Calculated properties

r2SCAN gives Ti3SiC2 MAX phase a density of states at the Fermi energy of 0.36 per eV per atom.

r2SCAN gives Pd13Zn3 [Amm2] a density of states at the Fermi energy of 0.94 per eV per atom.

r2SCAN predicts that Ba2SrTaO6 [C2/m] has a density of states at the Fermi energy of 0.64 per eV per atom.

r2SCAN gives Sr2Pd4AlGe3 [P-4m2] a density of states at the Fermi energy of 0.52 per eV per atom.